Computed values

ωB97X-D3(BJ) predicts that gaseous SiHBr2I (name: dibromoiodosilane) has a H–Si–I interatomic angle of 110 °.

ωB97X-D3(BJ) predicts that gaseous SiH2BrI (name: bromoiodosilane) has a H–Si–I interatomic angle of 109 °.